At the r2SCAN level, the (010) surface of Be2PN3 (space group Cmc21) (ending in Be2PN3 over Be2PN3) shows a perpendicular relaxation of the outermost phosphorus atoms away from the slab's central plane of -0.25 angstrom, a perpendicular relaxation of the outermost nitrogen atoms away from the slab's central plane of -0.05 angstrom and a perpendicular relaxation of the outermost beryllium atoms away from the slab's central plane of -0.26 angstrom.

At the r2SCAN+U level, the (010) surface of Li2FeBr4 (space group Cmmm) (ending in half a plane of FeBr2 over Br) shows a perpendicular relaxation of the outermost iron atoms away from the slab's central plane of -0.22 angstrom and a perpendicular relaxation of the outermost bromine atoms away from the slab's central plane of 0.07 angstrom.